First-principles data

* Cs2AuAs (Cmcm): r2SCAN bulk modulus 18 GPa